crystal, space group, method, angle of spin canting [degrees], weak ferromagnetic component of the moment per magnetic ion [μ_B]
Cr2 F9 In1 O3 W2, R32, r2SCAN+U with spin-orbit coupling, 5.12, 0.288